Simulation summary

[DFT-r2SCAN] Mg2Ti3Pd17Au6 (R-3m, #166): E_f = -0.46 eV/atom
[DFT-r2SCAN] Zr36Ni11N12I (Pmm2), (101) surface, no spin: E_surf = 1.66 J m-2
[DFT-r2SCAN] MgZr3Al3 (P-6m2, #187): mean E_vac for a set of vacancies = 2.09 eV
[DFT-HSE06] calcium chromite (Cmcm, #63): E_f = -2.55 eV/atom; vs experiment: CaCr2O4 (phase not stated): formation enthalpy = -1830 kJ/mol, or -2.709 eV/atom (298 K)
[r2SCAN+rVV10] Sc5Te6Se2(001) surface (C2/m, #12): E_vac − EF = 6.64 eV
[DFT-HSE06] Si12AsN15 (P3, #143): theoretical direct band gap = 4.91 eV, theoretical band gap with SOC = 4.89 eV, ρ = 3.42 g/cm3, decomposition energy ΔEd (compound minus competing phases) = 97 meV per atom
[DFT-r2SCAN] Ni4Zn3Ge (Im-3m, #229): G = 38 GPa, modulus of elasticity = 107 GPa
[DFT-r2SCAN] Ce8BiTh3O24 (P2/m): bulk modulus B = 187 GPa
[RPBE] MgTiPt6(111) surface (Fm-3m, #225), slab: large: hydrogen adsorption energy calculated with the RPBE functional = -0.56 eV, RPBE-calculated adsorption energy E_ads for OH = -0.65 eV, E_ads(H) − E_ads(OH) (RPBE) = 0.08 eV
[derived from a search for surface states (r2SCAN)] ordered CuGaW1.5Mo0.5O8 (P1, #1) (remark: the crystal distorts in a learned potential): fraction of the bulk semilocal band gap retained at the surface = 34 %
[DFT-r2SCAN] YAu3 (Pmmn, #59): E_f = -0.76 eV/atom
[DFT-r2SCAN] Ti3TaO3N (P-62m): bulk modulus B = 245 GPa
[DFT-r2SCAN] YCu3Al4O12 (Im-3, #204), neutral V_O defect, μ_O at the O-rich limit: formation energy = 2.92 eV
[DFT-r2SCAN] Li5Ni3N3 (P-62m, #189): E_f = -0.41 eV/atom
[r2SCAN+rVV10] CaMgZr12O26 (R-3, #148): E_f = -3.70 eV/atom
[DFT-HSE06] Ruddlesden–Popper Sr3Ti2O7 (I4/mmm, #139): theoretical direct band gap = 3.73 eV